Simulation summary

Compound; Symmetry; Case; Method; Remark; Result
Zr_i in amorphous W4N; -; initial guess: largest voids, structure relaxed, mean across sites; RPBE on r²SCAN geometries; "the same calculation in r2SCAN missed its lab check; a learned potential made the glass; other atoms move most in some hops; the glass settled further at some sites; single hops understate the barrier to diffusion"; "lowest hopping barrier (single jump) 2.27 eV; E_sol at the saddle point of the easiest hop, referenced to bulk Zr 2.33 eV"
gas-phase reaction MgCp(SiH3) → MgCp + SiH3; -; -; a collision-limit estimate on CCSD(T)//PBE0-D3(BJ); not checked against measurements; "log10(k∞,max/s⁻¹) at 200 °C -10.8; log10(k∞,max/s⁻¹) at 300 °C -5.8; log10(k∞,max/s⁻¹) at 400 °C -2.3"
normal As-As bond close to the interface between Al2O3 and the As-terminated GaAs(001) surface; -; 1.5 Å into the GaAs from interface 2, the lower As-terminated (001) face of GaAs against Al2O3, total charge 0, reaction: among the atoms of As-As + H2, a step that breaks As-As, As-H, As-H, O-Al and Al-H and forms As-H, As-H and As-H; hybrid DFT (HSE06); "one path at one site in one model; an end point may not be fully relaxed; not checked against measurements"; "relative energy of the initial state (zero: separated neutral site and H2 gas molecule) 0.16 eV; formation energy of the final state from the neutral site and gas-phase H2 -0.14 eV"
wurtzite aluminum nitride; P63mc; Ti_Al-C_N pair, charge +1, spin 1/2, about C3v symmetry, nucleus: N with 4 Al at 1.89 to 1.93 Å, 5.04 Å from the atom with the most spin; r²SCAN on HSE06 geometries; in a test radical the isotropic part was over 25% off the all-electron value; "isotropic part of the nitrogen-14 hyperfine tensor 0.35 MHz; ¹⁴N dipolar HFCC A_dip (A∥ = A_iso + 2A_dip) 0.38 MHz"
third transition state in the aqueous cleavage of the Si-N bond of Si(SiH3)3-NHSiH3 (a cluster model of silicon-rich nitride) by F⁻; -; "3 further explicit waters, etchant at 1 mol/L, associative path; at this point: Si-N breaks"; ωB97M-V/SMD//B3LYP-D4; the vibrations don't confirm a saddle; "Si–N(leaving group) Wiberg bond index 0.15; central Si atomic charge (IAO) 0.52 e; leaving N atom charge (IAO) -1.01 e"
OH/4H-SiC(0001) (1 OH on every top-layer Si); -; "C atom (in CHF2; bonded to H and 2 F, and to O of the surface) of reacted CF2 (turned into CHF2 (with H from the slab, on O)), areal coverage of 1.02 per square nanometer"; HSE06 ΔSCF on r²SCAN+rVV10 geometries; "not checked against measurements; an idealized termination; other products may be lower"; C 1s core-level shift with respect to C bound to 2 F atoms in gaseous CF2 -2.59 eV
ruthenium metal (Ru); P63/mmc; B_i-O_i defect pair, supercell: 96 sites, separation: 1.55 Å, shared host neighbors: 3, Ru neighbors: 6 for B, 4 for O; RPBE on rescaled r²SCAN geometries; "not checked against measurements; may not be converged with the cell's size"; E_b (positive if bound) -1.170 eV
gaseous InH(OEt); -; name: ethoxohydridoindium; binary-encounter-Bethe (BEB) theory on G0W0 levels//ωB97X-D3(BJ); this method missed its lab check; maximum total electron-impact ionization cross section 12.9 Å²
pristine Mo(110); -; "C atom (bonded to 2 H, N and C; C-N 1.46 Å, C-C 1.53 Å; one of 2 alike) of intact adsorbed Hf(NEt2)4, areal coverage of 0.65 per square nanometer"; r²SCAN on r²SCAN+rVV10 geometries; -; "initial-state Bader charge of C (no core hole) 0.38 e; range of initial-state C 1s core-level shifts among like atoms (max − min) 0.10 eV"
amorphous form of Ga2O3; -; O atom (neighbours Ga at 1.83 Å (which has 4 O), Ga at 1.89 Å (6 O), Ga at 2.07 Å (5 O)), pristine, quenched model 7, 1 eV broadening, energies calibrated against the measured ZnO peak; r²SCAN with a full core hole; "not checked against measurements; a learned potential made the glass"; "cross section at the 1st of 3 maxima in the O K-edge NEXAFS spectrum 1.18 Mb; O K-edge XANES peak height (absolute cross section, 2nd of 3 peaks) 1.05 Mb; σ_peak (O K-edge XAS, peak 3 of 3) 0.38 Mb"
a shorted capacitor of wurtzite Zn0.67Mg0.33O (0001) between Pd(111) electrodes; -; 8 cation planes thick, ordered alloy with zigzag chains of the rarer cation, fcc Pd strained to fit the film, abrupt single-domain model; spin-polarized r²SCAN+rVV10 on geometries relaxed without spin; "the same calculation in r2SCAN+rVV10 missed its lab check; sensitive to spin; includes any change in the interface's bonding"; ferroelectric modulation of the electron barrier height (polarisation away from minus towards the electrode) -0.08 eV
Hf at the Ru(0001)/TiN(111) coincidence interface with Ti-terminated TiN; -; solute at the most open of the Ru sites, 1.01 nm² of interface per solute, matching 16:13 surface unit cells, rotated 13.9°, TiN at 0.3% and 0.3% strain; DFT (r2SCAN); "not checked against measurements; an idealized interface, with no sites tried inside the TiN"; segregation energy ΔE_seg from a bulk Ru substitutional site (negative if bound) 0.22 eV
unpassivated (110) face of rutile-structured TiO2; -; ordered monolayer of the phosphonic acid C4H11O3P (R-PO(OH)2 → RPO3H* + H*, R = butyl, H* on a surface anion); r²SCAN+rVV10 on rev-vdW-DF2 geometries; "not checked against measurements; sensitive to the slab's thickness; a small difference, which magnifies errors; at one density or more, protons moved, so the layer isn't quite the equation's product"; energy change per molecule added on taking the packing density from 2.61 to 3.49 per nm² (negative if energy is released) -1.9 eV
amorphous Ga-Zn mixed oxide with a molar Ga-to-Zn ratio of 1:5; -; Zn atom (bonded to 4 O at 1.90 to 2.06 Å), sample 7, generated by quenching, no defect introduced; HSE06 on r²SCAN geometries; "such values missed their lab check; a learned potential made the glass"; ⁶⁷Zn NQCC (C_Q) -12.7 MHz
adsorbed bismuth cluster of 2 atoms on clean InP(110); -; best structure from the search, no reaction with the substrate; DFT (PBEsol); the same calculation in r2SCAN+rVV10 missed its lab check; "binding energy per atom relative to isolated adatoms (positive = bound) 0.34 eV; energy cost of splitting off one atom as an isolated adatom 0.68 eV; E_bind per atom, free-atom reference (positive = stable) 2.48 eV"
the reaction Si2H6* → 2 SiH3* on Si-terminated tetragonal WSi2(112) precovered with 14.5 Si per nm²; -; 1.24 nm² cell; RPBE//rev-vdW-DF2; "the surface itself rearranges; the layer rearranges into a lower form than its reference; an adsorbed state may be short-lived; the search may have missed a lower arrangement of the layer"; intrinsic activation energy of the surface step, from the adsorbed reactant 1.30 eV
N on O's site near the interface of SiO2 on the polar faces of Al0.25Ga0.75N; -; 5.5 Å into the amorphous SiO2 from interface 2, the N face, (000-1), of Al0.25Ga0.75N against SiO2, at a site bonded to 2 Si; HISS; "one site in one model; not converged with the cell's size; an unsure charge correction; the same calculation in HSE06 missed its lab check"; effective electron correlation energy, U_eff, of the defect in charge state +2 1.05 eV
hexagonal lanthanum(III) oxide; -; Y_La-Si_La pair, charge 0, spin 1/2, about Cs symmetry, nucleus: Y with 7 O at 2.19 to 2.96 Å and 1 Si at 3.19 Å, part of the defect and with the most spin; PBEsol on HSE06 geometries; this charge is never the stable one; spin-up minus spin-down electron count in the atom's Voronoi cell 0.120 electrons
individual tantalum atom adsorbed on the (110) surface of tungsten under an equibiaxial compressive strain of 1.5%; -; -; RPBE; the same calculation in r2SCAN+rVV10 missed its lab check on metal adatoms; adsorption energy relative to the free atom (negative = bound) -6.686 eV
interstitial H near the Al2O3/Ge(001) interface; -; 0.5 Å into the amorphous Al2O3 from interface 2, the lower (001) face of Ge against Al2O3, bonded to 1 O at charge +1, bonded to 1 O at charge -1, Fermi level at the VBM of Ge, against H2 molecules; hybrid DFT (HSE06); "one site in one model; not checked against measurements"; "E^f (q = +1) -0.84 eV; E^f (q = 0) 1.02 eV"
initially bare cubic TaN(100), after replacing 10.4 N per nm² by 2 O each; -; removal of one surface atom as TaO(g), 0.77 nm^2 surface supercell; r²SCAN+rVV10; "not checked against measurements; a rebuilt layer, which a real surface needn't reach; an upper bound; r2SCAN+rVV10's magnetism here may be an artefact; the slab may be too thin; the starting surface has a lower form"; lowest removal energy found among the sites, with any ligands supplied by the surface 8.82 eV
Fe-doped 2H-WSe2 (P63/mmc) with 4.17% of W sites substituted (6.7×10²⁰ cm⁻³); -; bulk layered crystal, ordered array of neutral dopants, lattice fixed at undoped r2SCAN+rVV10, site symmetry -6m2, no SOC; TASK on r²SCAN+rVV10 geometries; "not checked against measurements; another form is close in energy, and other methods may prefer it; the valence band edge is ill-defined"; "mean energy of the second-lowest minority-spin Fe d level in the conduction band relative to the VBM 2.19 eV; bottom of the second-lowest minority-channel Fe d state in the conduction band, referenced to the valence band top 2.13 eV; E_max of the second-lowest minority-spin Fe d level in the CB, referenced to the valence band maximum 2.23 eV; filling fraction of the second-lowest Fe d level in the conduction band for the minority spin 0.0 %; Fe share of the second-lowest minority-spin Fe d level in the conduction band 56 %"
β-Si3N4(0001) with 6.0 NH2/nm² and 6.0 NH/nm²; -; band of the Si-N stretch of NH2 bonded to Hf and Si (one mode per cell) at the reacting site after the step N-H* + Hf(NMe2)4 → N-Hf(NMe2)3* + HNMe2, supercell cross-section 1.5 nm²; DFT (PBEsol); "such values missed their lab check in r2SCAN+rVV10; the product may have lower forms"; ν̃_harm 775 cm⁻¹
diamond cubic silicon; -; H_i-Pt_Si pair, ground-state structure at each charge state q; DD-r²SCAN; -; "relaxation volume for q = +1, E_F at the VBM 1.1 Å^3; relaxation volume (charge state +1, electron reservoir at the CBM) -1.6 Å^3; minimum dE_f/dε over defect orientations for biaxial tensile strain in the (001) plane, q = +1, E_F at the VBM -88 meV/%; biaxial strain coefficient of the defect formation energy ((001) plane, tensile positive), highest value over all orientations, charge state +1, Fermi energy at the valence-band edge 31 meV/%; minimum ∂E_form/∂ε over orientations, uniaxial tension along [110] with lateral relaxation, charge state +1, Fermi level at E_v -112 meV/%; upper limit over orientations of the formation energy vs. tensile strain slope, uniaxial stress along [110], charge +1, Fermi energy at the valence band edge 30 meV/%"
amorphous SiO2 with 4.1 OH/nm²; -; "reaction O-H* + O-SiI3* → (O)2SiI2* + HI (later ligand exchange; following O-H* + SiI4 → O-SiI3* + HI; the grafted Si is bonded to one O of the surface), periodic surface cell, 1.45 nm²"; ωB97M-V//r²SCAN+rVV10 with a CCSD(T) cluster correction; "not checked against measurements; one patch of a glass that a learned potential made"; "ΔE_rxn (separated products) 0.29 eV; ΔE(ads. products), pre-desorption reaction energy -0.05 eV; ΔE_des of the gaseous product 0.34 eV"
zinc-blende gallium(III) phosphide; -; O_P-Mg_Ga pair, q = -1, point group Cs; DFT (r2SCAN); -; "⟨d(O–Ga)⟩ (defect O, 2 neighbors, 64-site cell, 1 k-point) 1.945 Å; defect bond length d_Mg-O from a single-k-point calculation in the 64-site supercell 2.005 Å; net μ_spin 1 μ_B"
hafnium dioxide (HfO2); Pca21; N_O center, O site with Hf coordination number 4 and average bond distance 2.18 Å, supercell moment 1 μB for charge 0, 0 μB for charge -1, metastable atomic arrangement for charge 0; r²SCAN + one-dimensional multiphonon theory with HSE06 coupling; "near or past the s-wave limit, so it only shows fast capture; depends on where the coupling is taken; such values missed their lab check badly, and real capture can be far faster"; direct MPE hole capture cross section at room temperature (initial charge -1) 1.1e-13 cm²
p(2×2) asymmetric-dimer reconstruction of clean Ge(100); -; N atom (bonded to 2 C and Hf) of intact adsorbed HfCp(NMe2)3, areal coverage of 0.78 per square nanometer; HSE06 ΔSCF on r²SCAN+rVV10 geometries; "its lab check passed, but had no case like this; partly dissociated, with a bond stretched by over 18%"; N 1s core-level binding energy (CLBE, from the surface's pre-adsorption vacuum level, aligned to one measured peak) 402.93 eV
bare Cu(111); -; reaction AlMe2(OiPr) → AlMe(OiPr)* + Me* (dissociative adsorption), 0.88 nm² cell; r²SCAN+rVV10; not checked against measurements; "binding energy before reaction (negative if bound) -1.56 eV; reaction energy relative to the separated reactants -1.48 eV"
hydroxylated α-Al2O3(1-102), with 4.1 terminal OH and 4.1 bridging OH per nm²; -; "surface O atom (bonded to H and Al, and to Si of the adsorbate; accepting an H bond from O, donating an H bond to Cl; 0.2 Å above the adsorbate-free surface's top heavy atom) beside reacted SiMe3Cl (split into C3H9Si (on O) and Cl (on Al)), coverage 0.82 per nm²"; HSE06 ΔSCF on r²SCAN+rVV10 geometries; "its lab check passed, but had no case like this; other products may be lower"; "O 1s core-level binding energy (CLBE, from the surface's pre-adsorption vacuum level, aligned to one measured peak) 537.85 eV; XPS chemical shift of O 1s from the substrate component 2.09 eV"
an As dangling bond (backed by two Ga and one In) near the interface of Al2O3 on In0.5Ga0.5As(110); -; 1.0 Å into the In0.5Ga0.5As from interface 1, the upper (110) face of In0.5Ga0.5As against Al2O3, total charge 0, reaction: As• + NH3 → As-NH2 + H; r²SCAN+rVV10; "one path at one site in one model; the released atom ends up bonded, not free; an end point may not be fully relaxed; not checked against measurements"; formation energy of the final state from the neutral dangling bond and gas-phase NH3 0.80 eV
(0001) surface of GaN with three quarters of the topmost gallium atoms capped by NH2 and the remainder by NH3; -; etch step *Ga + *NH2 + HCl(g) → *Ga-Cl + NH3(g) (HCl turning NH2 into NH3), 1.05 nm^2 surface supercell; ωB97M-V//r²SCAN+rVV10; "not checked against measurements; a higher saddle may lie on the way; the polar slab has an unscreened field; the saddle covers only a later part of the step; the saddle may be that of another motion"; "E_a from the initial state of the path 1.18 eV; relative energy of the transition state, with the separated reactants as zero 0.42 eV"